Computed values

We ran RPBE//rev-vdW-DF2 on the reaction W(CH3)6(g) → W(s) + 6 CH3(g) (remark: this method missed its lab check, putting depositions too far uphill) and found that its ΔE_elec of reaction is 6.42 eV, its free energy of reaction, ΔG_r, at 200 °C and a partial pressure of 1 bar for each gas is 2.11 eV, its free energy of reaction, ΔG_r, at 300 °C and a partial pressure of 1 bar for each gas is 1.33 eV and its free energy of reaction, ΔG_r, at 400 °C and a partial pressure of 1 bar for each gas is 0.56 eV.
We ran PBE0-D3(BJ)//ωB97X-D3(BJ) on the gas-phase ion-pair formation e⁻ + GeH(OH) → Ge(OH)⁺ + H⁻ + e⁻ (remark: not checked against measurements) and found that its thermodynamic threshold (T = 0 K) is 9.08 eV.